Calculated properties

Q: What does rSCAN give for SrCaTiSnO6 in Pmmm (remark: doubtful: it includes the strain energy of another functional's geometry)?
A: The mixing enthalpy with respect to P4/mmm Sr2TiSnO6 and P4/mmm Ca2TiSnO6 is 1.159 meV atom⁻¹.